DFT results

When InZnHfSc in P4mm is calculated with MS0, the cell volume per atom is 20 Å³ per atom.